Calculated properties

| compound | symmetry | system | theory | remark | ⁹⁹Tc quadrupole coupling χ = eQV_zz/h [MHz] | ηQ |
|---|---|---|---|---|---|---|
| tetragonal STO | I4/mcm | technetium substitutional on titanium (Tc_Ti), charge +1, spin 1, about C1 symmetry, nucleus: Tc with 6 O at 1.89 to 2.01 Å, part of the defect and with the most spin | HSE06 | not checked against measurements; some of the distortion may be the host's own | 24.9 | 0.01 |